Simulation summary

When an ultrathin sheet of MoTe2 (in-plane εxx = εyy = +0.8%) is calculated with PBEsol+DMFT, the maximum long-time d-shell magnetic moment in the paramagnetic phase is 0.057 Bohr magnetons, the maximum equal-time d-shell moment is 1.756 Bohr magnetons and the mass enhancement m*/m is 1.077.
We ran PBEsol+DMFT on Pd3Se5W in R3, no. 146 and found that its maximum long-time d-shell magnetic moment in the paramagnetic phase is 0.039 Bohr magnetons, its maximum equal-time d-shell moment is 0.824 Bohr magnetons and its mass enhancement m*/m is 1.034.